DFT results

| compound | space group | system | functional | result |
|---|---|---|---|---|
| rhombohedral AgTlNa$_{2}$F$_{6}$ | R3 | - | the Bethe-Salpeter equation (on r2SCAN's bands) | BSE-calculated electron–hole binding energy of the lowest-lying spin-singlet exciton 1.478 eV; energy of the first bright exciton relative to the lowest singlet exciton 654 meV; total oscillator strength f$_{tot}$ of the first bright exciton 0.12 per nm³; oscillator strength of the first bright exciton along its strongest polarization direction 0.2 per nm³; singlet–triplet energy gap ΔE$_{ST}$ 246.6 meV |
| cubic RbClO$_{4}$ | F$\bar{4}$3m | gap: G0W0 | the Bethe-Salpeter equation (on r2SCAN's bands) | BSE-calculated electron–hole binding energy of the lowest-lying spin-singlet exciton 2.073 eV; energy of the first bright exciton relative to the lowest singlet exciton 969 meV; total oscillator strength f$_{tot}$ of the first bright exciton 2.85 per nm³; oscillator strength of the first bright exciton along its strongest polarization direction 2.9 per nm³; singlet–triplet energy gap ΔE$_{ST}$ 681.7 meV |
| cubic Rb$_{2}$GeCl$_{6}$ | Fm$\bar{3}$m | - | the Bethe-Salpeter equation (on r2SCAN's bands) | BSE-calculated electron–hole binding energy of the lowest-lying spin-singlet exciton 1.163 eV; energy of the first bright exciton relative to the lowest singlet exciton 631 meV; total oscillator strength f$_{tot}$ of the first bright exciton 0.82 per nm³; singlet–triplet energy gap ΔE$_{ST}$ 227.8 meV |
| RbCaF3 | Pm-3m | - | the Bethe-Salpeter equation (on r2SCAN's bands) | BSE-calculated electron–hole binding energy of the lowest-lying spin-singlet exciton 1.433 eV; energy of the first bright exciton relative to the lowest singlet exciton 0.000 meV; energy of the first non-dark singlet exciton relative to the lowest singlet 0.000 meV; total oscillator strength f$_{tot}$ of the first bright exciton 11.47 per nm³; oscillator strength of the first bright exciton along its strongest polarization direction 11.5 per nm³; singlet–triplet energy gap ΔE$_{ST}$ 231.5 meV |